{"compound": "a-SiO2 with 4.1 Si-CH3 groups/nm²", "system": "etch step (*O)3Si(CH3) + HF(g) + HF(g) → (*O)3SiF + CH4(g) + HF(g) (HF replacing CH3, with a second HF as the proton's relay), at the Si that starts bonded to O at 1.61, O at 1.64, O at 1.66 and C at 1.84 Å, whose 1.84 Å bond breaks, 1.45 nm² cell", "method": "HSE06-D3(BJ)//r²SCAN+rVV10 with a CCSD(T) cluster correction", "remark": "r2SCAN+rVV10 missed its lab check on barriers; a higher saddle may lie on the way; may include the release of crowding strain; one patch of a glass that a learned potential made; one site of one small amorphous model", "Ea (from the adsorbed state) [eV]": 2.74, "TS energy relative to isolated reactants [eV]": 1.94, "reverse barrier from the adsorbed products [eV]": 4.10}